BaPb2Zr2TiO9 (P3m1); r²SCAN (remark: doubtful: it includes the strain energy of another functional's geometry); E_mix (ref. Pb₃Zr₂TiO₉ and Ba₃Zr₂TiO₉, both P3m1) 9.683 meV/atom
Ba₂O₉PbTiZr₂ (P3m1, no. 156); r²SCAN (remark: doubtful: it includes the strain energy of another functional's geometry); E_mix (ref. Pb₃Zr₂TiO₉ and Ba₃Zr₂TiO₉, both P3m1) 5.618 meV/atom